corundum (aluminum(III) oxide), substitutional P on the Al site (P_Al), charge -3, spin 1/2, about C1 symmetry, nucleus: O with 3 Al at 1.82 to 1.87 Å and 1 P at 1.87 Å, 1.87 Å from the atom with the most spin; PBEsol on HSE06 geometries (remark: this charge is never the stable one); isotropic ¹⁷O hyperfine constant A_iso -43.3 MHz; ¹⁷O dipolar hyperfine coupling T (A∥ = a_iso + 2T) -10.7 MHz; eQV_zz/h at the ¹⁷O nucleus 1.48 MHz; atomic spin population (Voronoi partitioning) 0.075 electrons
4H-carborundum, O-O pair (O_i–O_i), 4H polytype, charge -1, spin 1/2, about C1 symmetry, nucleus: O with 1 C at 1.42 Å and 2 Si at 1.63 to 2.10 Å, part of the defect, 3.0 Å from the atom with the most spin; PBEsol on HSE06 geometries (remark: this charge is never the stable one); isotropic ¹⁷O hyperfine constant A_iso 1.18 MHz; ¹⁷O dipolar hyperfine coupling T (A∥ = a_iso + 2T) -0.45 MHz; eQV_zz/h at the ¹⁷O nucleus -7.42 MHz; atomic spin population (Voronoi partitioning) 0.001 electrons
α-quartz SiO2 (P3221), interstitial Li, charge 0, spin 1/2, about C1 symmetry, nucleus: O with 2 Si at 1.60 to 1.76 Å and 1 Li at 1.82 Å, 1.76 Å from the atom with the most spin; HSE06 (remark: this charge is never the stable one; its structure isn't quite that of the measured centre); isotropic ¹⁷O hyperfine constant A_iso -176 MHz; ¹⁷O dipolar hyperfine coupling T (A∥ = a_iso + 2T) -14.1 MHz; eQV_zz/h at the ¹⁷O nucleus -4.50 MHz; asymmetry parameter η 0.54; atomic spin population (Voronoi partitioning) 0.122 electrons; s-projected spin magnetization within the atom's PAW sphere 0.018 electrons
monoclinic HfO2 (P21/c), Co on Hf's site, charge +1, spin 1, about C1 symmetry, nucleus: O with 1 Co at 1.83 Å and 2 Hf at 2.11 to 2.16 Å, 1.83 Å from the atom with the most spin; HSE06 (remark: a lower, rearranged state exists; the ground state is unsure); isotropic ¹⁷O hyperfine constant A_iso -5.56 MHz; ¹⁷O dipolar hyperfine coupling T (A∥ = a_iso + 2T) -8.04 MHz; eQV_zz/h at the ¹⁷O nucleus -6.92 MHz; asymmetry parameter η 0.38; atomic spin population (Voronoi partitioning) 0.025 electrons; s-projected spin magnetization within the atom's PAW sphere 0.001 electrons